Simulation summary

[GGA-PBEsol] MnSc2S2Se2 (P1): shear modulus (Hill average) = 7.60 GPa, Young's modulus (Hill average) = 20.70 GPa, largest spin moment on one atom = 4.014 μB, Poisson's ratio (Hill average) = 0.362, longitudinal speed of sound in a polycrystal = 3.210 km/s, transverse speed of sound in a polycrystal = 1.492 km/s
[PET-OMat-S (machine-learned potential)] TiVNi2Si4 (P4/mmm): shear modulus (Hill average) = 48.80 GPa, Young's modulus (Hill average) = 132.4 GPa, elastic constant C11 = 189.3 GPa, elastic constant C12 = 151.3 GPa, elastic constant C13 = 116.2 GPa, elastic constant C33 = 234.5 GPa
[PET-MAD-S 1.6 (machine-learned potential)] ZrTi3Au4 (P4mm): shear modulus (Hill average) = 55.57 GPa, Young's modulus (Hill average) = 145.7 GPa, elastic constant C11 = 232.5 GPa, elastic constant C12 = 48.32 GPa, elastic constant C13 = 105.0 GPa, elastic constant C33 = 172.0 GPa
[PET-OMAD-S (machine-learned potential)] ordered AlAs0.25Sb0.75 (I-42m): shear modulus (Hill average) = 30.65 GPa, Young's modulus (Hill average) = 77.43 GPa, elastic constant C11 = 83.08 GPa, elastic constant C12 = 40.51 GPa, elastic constant C13 = 40.54 GPa, elastic constant C33 = 81.17 GPa
[PET-OMat-S (machine-learned potential)] Hf4SnPbAs6 (I-42m): shear modulus (Hill average) = 50.11 GPa, Young's modulus (Hill average) = 129.0 GPa, elastic constant C11 = 225.3 GPa, elastic constant C12 = 22.18 GPa, elastic constant C13 = 57.84 GPa, elastic constant C33 = 184.2 GPa
[MACE-MPA-0 (machine-learned potential)] ZnSiN2 (P3m1): shear modulus (Hill average) = 87.12 GPa, Young's modulus (Hill average) = 222.3 GPa, elastic constant C11 = 289.1 GPa, elastic constant C12 = 105.1 GPa, elastic constant C13 = 76.16 GPa, elastic constant C33 = 401.6 GPa
[PET-OMat-S (machine-learned potential)] NbCu2 (I4/mmm): shear modulus (Hill average) = 56.76 GPa, Young's modulus (Hill average) = 151.2 GPa, elastic constant C11 = 241.3 GPa, elastic constant C12 = 114.9 GPa, elastic constant C13 = 118.8 GPa, elastic constant C33 = 178.3 GPa
[MACE-MPA-0 (machine-learned potential)] EuMg2Au (Cmcm): shear modulus (Hill average) = 20.06 GPa, Young's modulus (Hill average) = 51.81 GPa, Poisson's ratio (Hill average) = 0.292, longitudinal speed of sound in a polycrystal = 3.217 km/s, transverse speed of sound in a polycrystal = 1.745 km/s, elastic Debye temperature = 198.1 K
[SevenNet-l3i5 (machine-learned potential)] WNb2VC4 (Pmm2): shear modulus (Hill average) = 152.2 GPa, Young's modulus (Hill average) = 384.1 GPa, Poisson's ratio (Hill average) = 0.262, longitudinal speed of sound in a polycrystal = 7.207 km/s, transverse speed of sound in a polycrystal = 4.094 km/s, elastic Debye temperature = 614.7 K
[r²SCAN] AlIn2N3 (Imm2): shear modulus (Hill average) = 75.28 GPa, Young's modulus (Hill average) = 195.3 GPa, Poisson's ratio (Hill average) = 0.297, Vickers hardness (empirical estimate) = 11.37 GPa, longitudinal speed of sound in a polycrystal = 6.571 km/s
[PET-OMat-S (machine-learned potential)] Mg2Sc6FeCo3 (I4mm): shear modulus (Hill average) = 38.08 GPa, Young's modulus (Hill average) = 96.81 GPa, highest zone-centre vibration of the computed cell = 292.8 cm⁻¹, energy of mixing from MgSc3Co2 and MgSc3Fe2 in the P4/mmm structure = -6.505 meV/atom, Poisson's ratio (Hill average) = 0.271, longitudinal speed of sound in a polycrystal = 5.361 km/s
[PET-OMAD-S (machine-learned potential)] Mo3AlCN (P-3m1) (remark: doubtful: it relaxed to a cell whose proportions differ from the given one's by over 8%): shear modulus (Hill average) = 72.24 GPa, Young's modulus (Hill average) = 194.6 GPa, elastic constant C11 = 263.5 GPa, elastic constant C12 = 146.2 GPa, elastic constant C13 = 206.9 GPa, elastic constant C33 = 325.8 GPa
[PET-OMAD-S (machine-learned potential)] ordered Hg0.5Cd0.5S (P3m1): shear modulus (Hill average) = 14.79 GPa, Young's modulus (Hill average) = 40.97 GPa, elastic constant C11 = 80.60 GPa, elastic constant C12 = 53.36 GPa, elastic constant C13 = 43.24 GPa, elastic constant C33 = 92.95 GPa
[PET-OMAD-S (machine-learned potential)] ordered MgSe0.5Te0.5 (R-3m): shear modulus (Hill average) = 34.99 GPa, Young's modulus (Hill average) = 86.37 GPa, elastic constant C11 = 97.38 GPa, elastic constant C12 = 30.67 GPa, elastic constant C13 = 33.21 GPa, elastic constant C33 = 98.92 GPa
[GGA-PBEsol] Sn6S3Te2Se (Cm): shear modulus (Hill average) = 26.56 GPa, Young's modulus (Hill average) = 66.99 GPa, highest zone-centre vibration of the computed cell = 168.9 cm⁻¹, energy of mixing from Sn2STe and Sn2SSe in the Cm structure = 5.461 meV/atom, Poisson's ratio (Hill average) = 0.261, longitudinal speed of sound in a polycrystal = 3.706 km/s
[SevenNet-l3i5 (machine-learned potential)] Rb2TeO2F4 (I4/m): shear modulus (Hill average) = 5.97 GPa, Young's modulus (Hill average) = 14.94 GPa, elastic constant C11 = 15.90 GPa, elastic constant C12 = 5.79 GPa, elastic constant C13 = 6.42 GPa, elastic constant C33 = 21.96 GPa
[r²SCAN] CaCdV2O7 (C2): shear modulus (Hill average) = 30.47 GPa, Young's modulus (Hill average) = 81.88 GPa, highest zone-centre vibration of the computed cell = 933.3 cm⁻¹, energy of mixing from Cd2V2O7 and Ca2V2O7 in the C2/m structure = 1.980 meV/atom, Poisson's ratio (Hill average) = 0.344, longitudinal speed of sound in a polycrystal = 5.791 km/s
[PET-OMat-S (machine-learned potential)] MnV3P2 (I4mm): shear modulus (Hill average) = 69.22 GPa, Young's modulus (Hill average) = 181.2 GPa, elastic constant C11 = 192.3 GPa, elastic constant C12 = 160.4 GPa, elastic constant C13 = 95.32 GPa, elastic constant C33 = 351.3 GPa
[PET-MAD-S 1.6 (machine-learned potential)] In4GeP2S (I-42m): shear modulus (Hill average) = 23.23 GPa, Young's modulus (Hill average) = 61.40 GPa, elastic constant C11 = 73.80 GPa, elastic constant C12 = 49.40 GPa, elastic constant C13 = 47.00 GPa, elastic constant C33 = 82.58 GPa
[MACE-MPA-0 (machine-learned potential)] V2RuNiSn2 (I-42d): shear modulus (Hill average) = 36.17 GPa, Young's modulus (Hill average) = 99.88 GPa, elastic constant C11 = 212.7 GPa, elastic constant C12 = 108.1 GPa, elastic constant C13 = 101.8 GPa, elastic constant C33 = 206.1 GPa
[PET-OMat-S (machine-learned potential)] Sc2TiNbGe2 (P-4m2): shear modulus (Hill average) = 46.26 GPa, Young's modulus (Hill average) = 120.2 GPa, elastic constant C11 = 129.4 GPa, elastic constant C12 = 100.1 GPa, elastic constant C13 = 58.59 GPa, elastic constant C33 = 205.0 GPa
[PET-OMAD-S (machine-learned potential)] Hf3NbCN3 (Pmm2): shear modulus (Hill average) = 159.0 GPa, Young's modulus (Hill average) = 397.6 GPa, Poisson's ratio (Hill average) = 0.250, longitudinal speed of sound in a polycrystal = 6.185 km/s, transverse speed of sound in a polycrystal = 3.571 km/s, elastic Debye temperature = 525.1 K
[PET-MAD-S 1.6 (machine-learned potential)] ordered Cd0.25Zn0.75Se0.5Te0.5 (Pm): shear modulus (Hill average) = 22.48 GPa, Young's modulus (Hill average) = 58.53 GPa, Poisson's ratio (Hill average) = 0.302, longitudinal speed of sound in a polycrystal = 3.784 km/s, transverse speed of sound in a polycrystal = 2.016 km/s, elastic Debye temperature = 223.3 K
[GGA-PBEsol] GaB2P2Sb (P3m1): shear modulus (Hill average) = 79.26 GPa, Young's modulus (Hill average) = 191.2 GPa, elastic constant C11 = 213.6 GPa, elastic constant C12 = 55.56 GPa, elastic constant C13 = 44.33 GPa, elastic constant C33 = 261.2 GPa
[MACE-MPA-0 (machine-learned potential)] HfTi2C (Cmmm): shear modulus (Hill average) = 39.53 GPa, Young's modulus (Hill average) = 107.1 GPa, Poisson's ratio (Hill average) = 0.355, longitudinal speed of sound in a polycrystal = 4.795 km/s, transverse speed of sound in a polycrystal = 2.274 km/s, elastic Debye temperature = 305.2 K
[MACE-MPA-0 (machine-learned potential)] Rb2KInBr4 (P2/m): shear modulus (Hill average) = 6.09 GPa, Young's modulus (Hill average) = 15.86 GPa, Poisson's ratio (Hill average) = 0.302, longitudinal speed of sound in a polycrystal = 2.547 km/s, transverse speed of sound in a polycrystal = 1.358 km/s, elastic Debye temperature = 131.5 K
[PET-MAD-S 1.6 (machine-learned potential)] Fr2Na6Te3Se (Fmm2): shear modulus (Hill average) = 7.44 GPa, Young's modulus (Hill average) = 19.24 GPa, Poisson's ratio (Hill average) = 0.293, longitudinal speed of sound in a polycrystal = 2.583 km/s, transverse speed of sound in a polycrystal = 1.397 km/s, elastic Debye temperature = 138.1 K
[MACE-MPA-0+D3(BJ) (machine-learned potential)] ordered Mg0.2Cd0.4Zn0.4O (Imm2): shear modulus (Hill average) = 26.56 GPa, Young's modulus (Hill average) = 73.92 GPa, Poisson's ratio (Hill average) = 0.392, longitudinal speed of sound in a polycrystal = 5.176 km/s, transverse speed of sound in a polycrystal = 2.184 km/s, elastic Debye temperature = 307.1 K
[MACE-MPA-0 (machine-learned potential)] ordered In0.75Al0.25Sb0.75As0.25 (Pmm2): shear modulus (Hill average) = 19.16 GPa, Young's modulus (Hill average) = 50.20 GPa, highest zone-centre vibration of the computed cell = 288.6 cm⁻¹, energy of mixing from In3AlAs4 and In3AlSb4 in the Pmm2 structure = 15.95 meV/atom, Poisson's ratio (Hill average) = 0.310, Vickers hardness (empirical estimate) = 2.894 GPa
[MACE-MPA-0 (machine-learned potential)] BeCd4S4Se (R3m): shear modulus (Hill average) = 12.56 GPa, Young's modulus (Hill average) = 34.90 GPa, elastic constant C11 = 64.55 GPa, elastic constant C12 = 46.09 GPa, elastic constant C13 = 37.65 GPa, elastic constant C33 = 109.1 GPa
[WC] ordered Mg0.8Zn0.2Se (I4/m): shear modulus (Hill average) = 44.29 GPa, Young's modulus (Hill average) = 108.9 GPa, elastic constant C11 = 128.4 GPa, elastic constant C12 = 37.53 GPa, elastic constant C13 = 34.00 GPa
[MACE-MPA-0 (machine-learned potential)] ZrNi2Cu (P4/mmm): shear modulus (Hill average) = 48.84 GPa, Young's modulus (Hill average) = 132.1 GPa, elastic constant C11 = 175.3 GPa, elastic constant C12 = 135.3 GPa, elastic constant C13 = 122.8 GPa, elastic constant C33 = 242.4 GPa